{"compound": "Ca2MgPt7P3", "space_group": "I-4m2", "system": "neutral Pt vacancy (site 4 of 4), 26-atom cell", "method": "DFT (r2SCAN)", "density of states within about 0.4 eV of the Fermi level [states/eV per atom]": 0.373}
{"compound": "Sc4Zr5", "space_group": "I4/mmm", "system": "Hf substituting for Zr (next to 4 Sc and 8 Zr), 1 in 15", "method": "vdW-DF3-opt1", "density of states within about 0.4 eV of the Fermi level [states/eV per atom]": 1.370}
{"compound": "trigonal Al₅BN₃As₃", "space_group": "P3m1, #156", "system": "substitutional phosphorus impurity at the nitrogen site (P_N) (site 1 of 3), 1 in 12", "method": "r2SCAN+rVV10", "density of states within about 0.4 eV of the Fermi level [states/eV per atom]": 0.076}
{"compound": "rhombohedral Ni₄PtFe₃", "space_group": "R3̄m, #166", "system": "neutral platinum monovacancy (V_Pt), 32-atom cell", "method": "DFT (PBEsol)", "density of states within about 0.4 eV of the Fermi level [states/eV per atom]": 1.077, "spin polarisation near the Fermi level [%]": -53.91, "net spin moment of the cell [μB]": 43.4, "largest spin moment on one atom [μB]": 2.703}
{"compound": "Nb16CuPt", "space_group": "Cmmm", "method": "r2SCAN+SOC", "density of states within about 0.4 eV of the Fermi level [states/eV per atom]": 0.943}
{"compound": "tetragonal NbZr₃HfN₅", "space_group": "I4mm, #107", "system": "neutral carbon in an interstitial position (Cᵢ), 50-atom cell", "method": "DFT (PBEsol)", "remark": "doubtful: the cells may differ in a second way, such as a distortion that only some of them made, so their differences needn't come from the stated change", "density of states within about 0.4 eV of the Fermi level [states/eV per atom]": 0.297}
{"compound": "Ni2Cu4Al", "space_group": "R3m", "method": "DFT (PBEsol)", "density of states within about 0.4 eV of the Fermi level [states/eV per atom]": 0.719, "spin polarisation near the Fermi level [%]": -10.66, "largest spin moment on one atom [μB]": 0.225}
{"compound": "orthorhombic AlAu₂", "space_group": "Cmc2₁, #36", "system": "neutral gold monovacancy (V_Au) (9-fold site), 36-atom cell", "method": "DFT (r2SCAN)", "density of states within about 0.4 eV of the Fermi level [states/eV per atom]": 0.278}
{"compound": "monoclinic In₈Mg₄Ba", "space_group": "C2/m, #12", "method": "DFT (r2SCAN)", "density of states within about 0.4 eV of the Fermi level [states/eV per atom]": 0.373}
{"compound": "tetragonal AuCo₂S₄", "space_group": "I4₁/amd, #141", "system": "substitutional manganese impurity at the gold site (Mn_Au), 1 in 4", "method": "DFT (PBEsol)", "remark": "doubtful: it relaxed to a cell whose proportions differ from the given one's by over 8%", "density of states within about 0.4 eV of the Fermi level [states/eV per atom]": 0.416, "spin polarisation near the Fermi level [%]": 10.62, "net spin moment of the cell [μB]": 3.37, "largest spin moment on one atom [μB]": 3.155}
{"compound": "TiTaNbCo9", "space_group": "Amm2", "method": "DFT (PBEsol)", "density of states within about 0.4 eV of the Fermi level [states/eV per atom]": 1.184}
{"compound": "triclinic Mo₂TiWSe₇S", "space_group": "P1, #1", "system": "middle pair", "method": "GFN1-xTB (tight binding)", "remark": "doubtful: it relaxed to a cell whose proportions differ from the given one's by over 8%", "density of states within about 0.4 eV of the Fermi level [states/eV per atom]": 0.447, "interaction energy of the pair (negative for attraction) [eV]": -0.013}
{"compound": "rhombohedral Zn₃AuMg₄", "space_group": "R3̄m, #166", "system": "substitutional silver impurity at the gold site (Ag_Au), 1 in 4", "method": "vdW-DF2", "density of states within about 0.4 eV of the Fermi level [states/eV per atom]": 0.343}
{"compound": "triclinic Sn₂Hf₃Se₅Te₅", "space_group": "P1, #1", "method": "optB88-vdW", "density of states within about 0.4 eV of the Fermi level [states/eV per atom]": 0.226}
{"compound": "WGe2", "space_group": "I4/mmm", "method": "mBEEF", "density of states within about 0.4 eV of the Fermi level [states/eV per atom]": 0.251}
{"compound": "trigonal WTaN₂", "space_group": "P3m1, #156", "system": "substitutional selenium impurity at the nitrogen site (Se_N) (next to 4 W), 25% Se", "method": "HISS", "density of states within about 0.4 eV of the Fermi level [states/eV per atom]": 0.272}